formula; symmetry; case; theory; remark; result
AlB₅N₆; #189; uniaxial [1-100] strain of +3%; GFN1-xTB (tight binding); doubtful: the result may have an error that comes from the set-up or the analysis; effective mass of electrons 1.54 m_e
InCl₃ (indium trichloride); -; freestanding sheet; r2SCANh; -; conduction band minimum below the vacuum level 3.94 eV
In₂AlP₂Sb; #44; uniaxial [001] strain of +1%; r2SCAN meta-GGA; -; "distance from Al to its farthest first-shell neighbor 2.638 Å; ⟨ε⊥⟩ -0.332 %"
ordered Ba₀.₅Sr₀.₅Cd₂As₂; #164; 0.5 GPa; DFT (PBE); -; volume per atom 27.1 Å^3/atom
intermetallic CrAu₄; #87; -; DFT (PBE); -; "D_calc 16.05 g/cm^3; mean nearest-neighbor separation 2.878 Å; a-axis length 6.523 Å; unit cell dimension c 4.085 Å; avg. NN distance at the Cr site (12 neighbors) 2.899 Å"
LiLaW₂O₈ (lithium lanthanum double tungstate); #82; (001)-plane biaxial strain: -1%; PET-OMAD-S (machine-learned potential); -; "strain-induced change in total energy 0.890 meV/atom; average in-plane stress (tensile positive) -1.141 GPa"
Mg₂SnTiO₆ (magnesium tin titanium oxide); #123; -; revTPSS; -; volume per atom 12.1 Å^3/atom
Pt₃Se₄Te₂; #164; P-3m1-ordered, unlike-pair fraction 33%; PBE+D3(BJ); doubtful; mean density of states in a window of roughly ±0.2 eV centred on EF 0.354 states/eV per atom
CdSiO₃ (cadmium metasilicate); #148; 2 GPa; DFT (PBE); -; enthalpy relative to the Pmn21 phase -112.7 meV/atom
HfSiC₂; #156; (0001)-plane biaxial strain: +3%; WC; doubtful; effective mass of electrons 0.58 m_e
ordered CdS₀.₈Se₀.₂; #8; (010)-plane biaxial strain: +3%; DFT (PBEsol); -; effective mass of electrons 0.09 m_e
Ru7Ir3; P3m1; -; DFT (PBE); -; computed bandgap energy 0.00 eV